rev-vdW-DF2//r2SCAN+rVV10 predicts that InCl3/α-quartz SiO2(0001), geminal silanol density 9.7 nm⁻² (molecular adsorption, coverage 0.70 nm⁻²) (remark: the same calculation in r2SCAN+rVV10 missed its lab check; counts from the monomer, though the vapour can be largely dimers) has an electronic adsorption energy ΔE_ads, exothermic negative of -1.04 eV.
HSE06-D3//r2SCAN+rVV10 gives atomic O adsorbed on fluorinated monoclinic HfO2(-111), with 18.3 F per nm² (adsorbate loading of 0.76 per nm²) (remark: not checked against measurements; the surface is metastable, as it has a lower form; a bond of the surface opens) an electronic adsorption energy ΔE_ads, exothermic negative of -1.39 eV and an adsorption energy per half O2 molecule consumed, free O2 as reference of 1.32 eV.
rev-vdW-DF2//r2SCAN+rVV10 predicts that Ta(NMe2)5 adsorbed on chlorinated rutile TiO2(110), with 2.6 terminal Cl and 2.6 bridging Cl per nm² (molecular adsorption, coverage 0.87 nm⁻²) (remark: not checked against measurements; the gap nearly closes, so it's sensitive to the cell and method; depends on the slab's thickness) has an electronic adsorption energy ΔE_ads, exothermic negative of -1.24 eV.
RPBE//rev-vdW-DF2 gives RhCl(CO)2 on the (211) surface of rhodium (remark: the same calculation in rev-vdW-DF2 missed its lab check; some starts fell apart, so it may be short-lived) an adsorbate binding energy (negative = attractive) of -2.63 eV and a ΔEf (vs. Rh(s), CH4(g), H2O(g), HCl(g), H2(g)) of 2.00 eV.
HSE06-D3//r2SCAN+rVV10 predicts that Si2Cl6 on Si(111) terminated by one CH3 group per surface Si atom (molecular adsorption, coverage 0.87 nm⁻²) (remark: not checked against measurements) has an electronic adsorption energy ΔE_ads, exothermic negative of -0.47 eV.
r2SCAN+rVV10//rev-vdW-DF2 gives CO adsorbed on Mo(111) (remark: the same calculation in rev-vdW-DF2 missed its lab check) an adsorbate binding energy (negative = attractive) of -2.18 eV and a formation energy E_f with respect to gaseous CH4, H2O and H2 of 0.89 eV.
rev-vdW-DF2//r2SCAN+rVV10 predicts that atomic F adsorbed on amorphous Al2O3 with 7.2 OH per nm² (coverage 0.90 per nm²) (remark: not checked against measurements; one small patch, and a learned potential made the glass; the surface is metastable, as it has a lower form; a bond of the surface opens) has an electronic adsorption energy ΔE_ads, exothermic negative of -2.76 eV and an adsorption energy per half F2 molecule consumed, free F2 as reference of -1.58 eV.
RPA@PBEsol//r2SCAN+rVV10 predicts that SiH4 adsorbed on hydroxylated monoclinic ZrO2(-111), with 4.5 bridging OH per nm² (coverage 0.75 per nm², intact) (remark: not checked against measurements; a bond of the surface opens) has an electronic adsorption energy ΔE_ads, exothermic negative of -0.53 eV.
HSE06-D3//r2SCAN+rVV10 gives EtSH adsorbed on 4H-SiC(0001), with one OH on each top Si atom (molecular adsorption, coverage 1.02 nm⁻²) (remark: not checked against measurements; an idealized termination) an electronic adsorption energy ΔE_ads, exothermic negative of -0.40 eV.
rev-vdW-DF2 gives H2 adsorbed on Al-terminated RuAl(100) precovered with 14.9 F per nm² (slab cell with a surface area of 1.07 nm²) (remark: this method missed its lab check on clean surfaces; the surface itself rearranges) an adsorbate binding energy (negative = attractive) of -0.06 eV and a ΔΔE_ads vs. clean surface (positive = weaker binding) of -0.01 eV.
RPBE//rev-vdW-DF2 predicts that H2 adsorbed on Ru(0001) precovered with 1.3 chd per nm² (1.59 nm² cell, chd: 1,3-cyclohexadiene) (remark: the same calculation in rev-vdW-DF2 missed its lab check on clean surfaces; the search may have missed a lower arrangement of the layer) has an adsorbate binding energy (negative = attractive) of -0.26 eV.
RPA@PBEsol//r2SCAN+rVV10 gives AlCl3(ads) on bare β-phase Si3N4(0001) (molecular adsorption, coverage 0.67 nm⁻²) (remark: not checked against measurements; counts from the monomer, though the vapour can be largely dimers; the surface is metastable, as it has a lower form; at best metastable, as a reacted form is lower in r2SCAN+rVV10) an electronic adsorption energy ΔE_ads, exothermic negative of -3.93 eV.
r2SCAN+rVV10 gives Si2H6 adsorbed on amorphous InGaZnO4 with 6.9 OH per nm² (coverage 0.86 per nm², intact) (remark: not checked against measurements; one small patch, and a learned potential made the glass; the surface is metastable, as it has a lower form; at best metastable, as a reacted form is lower in r2SCAN+rVV10) an electronic adsorption energy ΔE_ads, exothermic negative of -0.54 eV.
HSE06-D3//r2SCAN+rVV10 predicts that C2H6 adsorbed on bare Si0.5Ge0.5(100), with buckled dimers (p(2×2)) (coverage 0.82 per nm², intact) (remark: the same calculation in r2SCAN+rVV10 missed its lab check; one random arrangement of the alloy) has an electronic adsorption energy ΔE_ads, exothermic negative of -0.36 eV.
rev-vdW-DF2 predicts that CH3C(CH3)O on Si-terminated C54-TiSi2(111) (remark: this method missed its lab check) has an adsorbate binding energy (negative = attractive) of -1.17 eV and a formation energy E_f with respect to gaseous CH4, H2O and H2 of 1.70 eV.
optB88-vdW//rev-vdW-DF2 predicts that EtCpH* on Ir(211) (EtCpH: 1-ethylcyclopentadiene) (remark: the same calculation in rev-vdW-DF2 missed its lab check) has an adsorbate binding energy (negative = attractive) of -3.39 eV and a formation energy relative to CH4(g) and H2(g) of 3.69 eV.